r²SCAN predicts that LaAu₂Sn₂ [P2₁/m, No. 11] has an interband ε2 (0.5 eV) of 78, an interband ε2 (0.75 eV) of 41, an interband ε2 (1 eV) of 30, an interband ε2 (1.25 eV) of 26, an interband ε2 (1.5 eV) of 23 and an interband ε2 (2 eV) of 22.
r²SCAN predicts that Zr4GeAs [P4/mcc] has an interband ε2 (0.5 eV) of 49, an interband ε2 (0.75 eV) of 35, an interband ε2 (1 eV) of 32, an interband ε2 (1.25 eV) of 29, an interband ε2 (1.5 eV) of 25 and an interband ε2 (2 eV) of 20.
r²SCAN predicts that Y₃ScP₄ [P2/c, No. 13] has an interband ε2 (3 eV) of 9.7 and an interband ε2 (5 eV) of 8.2.
r²SCAN gives Ca₂Au₃In₄Ge₂ [Cmmm, No. 65] an interband ε2 (0.5 eV) of 58, an interband ε2 (0.75 eV) of 39, an interband ε2 (1 eV) of 29, an interband ε2 (1.25 eV) of 25, an interband ε2 (1.5 eV) of 19 and an interband ε2 (2 eV) of 17.
r²SCAN gives RuPt [R-3m] an interband ε2 (0.5 eV) of 171, an interband ε2 (0.75 eV) of 108, an interband ε2 (1 eV) of 63, an interband ε2 (1.25 eV) of 62, an interband ε2 (1.5 eV) of 74 and an interband ε2 (2 eV) of 33.
r²SCAN gives Ni3Ga4 [Ia-3d] an interband ε2 (0.5 eV) of 89, an interband ε2 (0.75 eV) of 52, an interband ε2 (1 eV) of 29, an interband ε2 (1.25 eV) of 22, an interband ε2 (1.5 eV) of 22 and an interband ε2 (2 eV) of 12.
r²SCAN+rVV10 predicts that In₂SnSe [I4̄2d, No. 122] has an interband ε2 (3 eV) of 12 and an interband ε2 (5 eV) of 9.7.
r²SCAN gives Pd₅Cu₂Ga [Pbam, No. 55] an interband ε2 (0.5 eV) of 85, an interband ε2 (0.75 eV) of 75, an interband ε2 (1 eV) of 47, an interband ε2 (1.25 eV) of 33, an interband ε2 (1.5 eV) of 25 and an interband ε2 (2 eV) of 17.
r²SCAN predicts that SrIrAs [I41md] has an interband ε2 (3 eV) of 6.4 and an interband ε2 (5 eV) of 3.9.
r²SCAN+rVV10 gives SrPdBi₂ [Cmcm, No. 63] an interband ε2 (3 eV) of 9.4 and an interband ε2 (5 eV) of 7.0.
r²SCAN predicts that NbW₂Mo₃ [Imma, No. 74] has an interband ε2 (3 eV) of 21 and an interband ε2 (5 eV) of 23.
r²SCAN gives Zr₃NiPt₂Zn₃ [P6̄2m, No. 189] an interband ε2 (3 eV) of 14 and an interband ε2 (5 eV) of 8.8.
r²SCAN predicts that Sr₂In₅Sn [I4mm, No. 107] has an interband ε2 (3 eV) of 12 and an interband ε2 (5 eV) of 4.3.
r²SCAN predicts that B2 HfPt [Pm3̄m, No. 221] has an interband ε2 (0.5 eV) of 51, an interband ε2 (0.75 eV) of 39, an interband ε2 (1 eV) of 30, an interband ε2 (1.25 eV) of 14, an interband ε2 (1.5 eV) of 14 and an interband ε2 (2 eV) of 8.1.
r²SCAN gives RhCuAuIn [Pmmm, No. 47] an interband ε2 (3 eV) of 16 and an interband ε2 (5 eV) of 7.2.
r²SCAN predicts that Sc₄IrZn₃ [P4/mmm, No. 123] has an interband ε2 (0.5 eV) of 74, an interband ε2 (0.75 eV) of 28, an interband ε2 (1 eV) of 14, an interband ε2 (1.25 eV) of 14, an interband ε2 (1.5 eV) of 17 and an interband ε2 (2 eV) of 15.